First-principles data

A surface Al atom (bonded to 5 O, and to Br of the adsorbate; 1.6 Å below the adsorbate-free surface's top heavy atom) beside reacted HBr (split into Br (on Al) and H (on O)) on (11̄02) face of alpha-phase Al₂O₃, hydroxylated to 4.1 terminally bound and 4.1 bridge-bonded OH per nm² (coverage 0.82 per nm²) was studied in HSE06 ΔSCF on r²SCAN+rVV10 geometries (remark: its lab check passed, but had no case like this; other products may be lower), where its XPS chemical shift of Al 2p3/2 from the substrate component equals 0.38 eV.